compound	space group	theory	remark	enthalpy of mixing ΔH_mix from the R3 end members Ag₂SrSnCl₆ and Au₂SrSnCl₆ [meV per atom]
AgAuSrSnCl6	R3	r2SCAN+D3(BJ)	doubtful: the cell and its end members may not have kept one structure	3.692